DFT results

| Compound | Case | Functional | Remark | Result |
|---|---|---|---|---|
| CCHCHCHCCH2CH2CO adsorbed on Rh(111) | - | r2SCAN+rVV10//rev-vdW-DF2 | the same calculation in rev-vdW-DF2 missed its lab check; the slab's lower magnetic state isn't used | formation energy relative to CH₄(g), H₂O(g) and H₂(g) 7.58 eV |
| SiF(CH₃)₂/Pt(111) | - | RPBE//rev-vdW-DF2 | the same calculation in rev-vdW-DF2 missed its lab check | reaction energy of formation from gaseous CH₄, SiH₄, HF and H₂ -1.19 eV |
| CHNH/MoSi₂(101̄1) (hexagonal phase, Si termination) | - | RPBE//rev-vdW-DF2 | the same calculation in rev-vdW-DF2 missed its lab check | formation energy relative to CH₄(g), NH₃(g) and H₂(g) 1.56 eV |
| F_i in a-In-Ga-Zn-O (In:Ga:Zn = 1:3:6) | mean over 3 sites with 1 In + 2 Zn around the defect's anion, Fermi level at the conduction band minimum, against ½F2 | DFT-HSE06 | a learned potential made the glass; not checked against measurements | formation energy at charge -1 -3.34 eV |
| cyclo-[C(C(C)(CH₂))CCC(CH₃)(O)CHCH] on Ru(101̄1) | - | rev-vdW-DF2 | this method missed its lab check | formation energy relative to CH₄(g), H₂O(g) and H₂(g) 8.67 eV |
| one added water molecule (whole or as two hydroxyls) in amorphous In-Ga-Zn oxide (In:Ga:Zn = 2:3:1) | at a site beside a void where it rests at charge 0 as two hydroxyls, with O bonded to In at 2.09 Å, In at 2.21 Å, and O bonded to Zn at 1.94 Å, In at 2.14 Å, Fermi level at the conduction band minimum, against water vapour | HISS | a learned potential made the glass; not checked against measurements, and a related check on crystals missed; without dispersion; one site in one model | formation energy at charge 0 -0.95 eV |
| nitrogen incorporated in place of oxygen in an amorphous oxide of In, Ga and Zn in the atomic ratio 5:1:3 | at an O site originally bonded to Ga at 1.88 Å, In at 2.16 Å, In at 2.18 Å, In at 2.23 Å, Fermi level at the conduction band minimum, against ½N2 and ½O2 | DFT-HSE06 | a learned potential made the glass; not checked against measurements, and a related check on crystals missed; a single hole may be bound too weakly; one site in one model | formation energy at charge 0 5.13 eV |
| nitrogen incorporated in place of oxygen in an amorphous oxide of In, Ga and Zn in the atomic ratio 4:1:1 | at an O site originally bonded to In at 2.05 Å, In at 2.18 Å, In at 2.26 Å, In at 2.46 Å, Fermi level at the conduction band minimum, against ½N2 and ½O2 | DD-PBE0 | a learned potential made the glass; not checked against measurements, and a related check on crystals missed; one site in one model | formation energy at charge +1 5.53 eV; formation energy at charge -1 4.15 eV |